## orthorhombic SbAsS3 (space group Pmn21, No. 31)
r²SCAN+D3(BJ) results
calculated E_g: 1.26 eV
experimental value: SbAsS3 (amorphous): optical gap 1.87 eV (film, 298 K, indirect allowed Tauc fit, after 532 nm laser illumination, optical transmission)

## monoclinic ZnRh2Ba (space group C2/m, No. 12)
HISS results
calculated E_g: 0.00 eV

## Cs2CaCd2Te4 (space group C2/m)
SOGGA11 results
calculated E_g: 2.28 eV

## BiCuO2 (space group P63/mmc)
DFT-HSE06 results
calculated E_g: 1.50 eV

## monoclinic Cu2Pd (space group C2/m, No. 12), ε_[100] = +2.4%, uniaxial
DFT-PBEsol results
calculated E_g: 0.00 eV

## GaSb (space group P63mc), on the lattice of InSb
DFT-HSE06 results
calculated E_g: 0.00 eV
experimental value: unstrained GaSb (F-43m): band gap 0.67 eV (direct)

## tetragonal Co2CdP2 (space group I4/mmm, No. 139), under biaxial strain of -0.75% in the (100) plane
DFT-HSE06 results
calculated E_g: 0.00 eV

## monoclinic FeVY2O2Se4 (space group C2/m, No. 12)
AM05 results
calculated E_g: 0.00 eV

## monoclinic TiMg2GeO6 (space group C2/m, No. 12)
DD-r²SCANH results
calculated E_g: 4.68 eV

## rhombohedral SnRbBr3 (space group R-3c, No. 167)
GW (G0W0@PBEsol) results
calculated E_g: 1.78 eV

## AuGaSe2 (space group P42/m), +2% biaxial strain in the (110) plane
SCAN0 results
calculated E_g: 4.16 eV

## tetragonal ZnMgSe2 (space group P-4m2, No. 115), (1+1) SL
RS-DDH results
calculated E_g: 3.05 eV

## monoclinic TiHfGeSi3 (space group C2, No. 5)
MS2 results
calculated E_g: 0.00 eV

## Rb2Na2MgZn3As4 (space group Fmm2)
DFT-r2SCAN results
calculated E_g: 0.68 eV

## Rb4Li2BiSb (space group Amm2), +1.5% uniaxial strain along [001]
evGW0@PBEsol results
calculated E_g: 1.16 eV

## rhombohedral CrGeF6 (space group R-3, No. 148)
HISS results
remark: doubtful: this method may have relaxed the cell to another structure than the given one
calculated E_g: 4.94 eV

## tetragonal Ca2K2AsP (space group P-4m2, No. 115)
DFT-HSE06 results
calculated E_g: 2.06 eV

## orthorhombic NiMnBaSb2 (space group F222, No. 22)
DFT-HSE06 results
remark: doubtful: it relaxed to a cell whose proportions differ from the given one's by over 8%
calculated E_g: 0.00 eV

## monoclinic AuCuTlRbI4 (space group C2, No. 5), ε_[100] = +1%, uniaxial
HSE12s results
remark: doubtful: the k-points may have missed a band edge, or a crossing of bands
calculated E_g: 3.81 eV

## rhombohedral Al4BNP4 (space group R3m, No. 160)
DFT-PBEsol results
calculated E_g: 0.42 eV

## monoclinic Ga2In2SSe3 (space group Pm, No. 6), (001) biaxial strain, ε_∥ = -3%, ε_⊥ = 0
DD-r²SCANH results
calculated E_g: 2.25 eV

## tetragonal GaPtBa (space group P4/nmm, No. 129)
DFT-PBEsol results
calculated E_g: 0.00 eV

## Mg2TeH2 (space group I4/mmm)
DFT-HSE06 results
calculated E_g: 0.00 eV

## Ga2PN (space group Pmc21)
HISS results
calculated E_g: 1.51 eV